ZnCaBa(101) surface in P4/nmm, thickness t = 11.1 Å / LDA (remark: doubtful) / DOS near EF (about ±0.2 eV): 0.960 states/eV per atom
AlIn8(100) surface in I4/mmm, thickness t = 20.3 Å / HSE06 / DOS near EF (about ±0.2 eV): 0.414 states/eV per atom
La2AsTe(10-10) surface in R-3m, thickness t = 11.4 Å / optB88-vdW / DOS near EF (about ±0.2 eV): 0.531 states/eV per atom
Ni2CoSe4(010) surface in C2/m, thickness t = 7.2 Å / HSE06 / DOS near EF (about ±0.2 eV): 0.271 states/eV per atom
Al2ZnLa4(10-11) surface in R-3m, thickness t = 4.5 Å / rev-vdW-DF2 / DOS near EF (about ±0.2 eV): 1.524 states/eV per atom
NbHfLaN3(100) surface in P21/m, thickness t = 11.1 Å / r2SCAN / DOS near EF (about ±0.2 eV): 0.394 states/eV per atom
InZnZr4 in C2/m / LDA / DOS near EF (about ±0.2 eV): 0.911 states/eV per atom
AlFe2(101) surface in I4/mmm, thickness t = 13.6 Å / r2SCAN / DOS near EF (about ±0.2 eV): 0.538 states/eV per atom / spin polarization near the Fermi level: -33.05 % / largest local magnetic moment (spin contribution): 2.946 Bohr magnetons
Ag2Au6Ge(010) surface in Cmmm, thickness t = 14.1 Å / PBEsol / DOS near EF (about ±0.2 eV): 0.368 states/eV per atom
Ga3ZnHf3(100) surface in C2/m, thickness t = 9.5 Å / WC / DOS near EF (about ±0.2 eV): 0.618 states/eV per atom
Ag3Pd2Mg4(10-10) surface in P-3m1, thickness t = 11.7 Å / r2SCAN / DOS near EF (about ±0.2 eV): 0.369 states/eV per atom
AlRuLa2O6 in R-3 / r2SCAN / DOS near EF (about ±0.2 eV): 0.425 states/eV per atom / spin polarization near the Fermi level: -99.84 % / largest local magnetic moment (spin contribution): 0.647 Bohr magnetons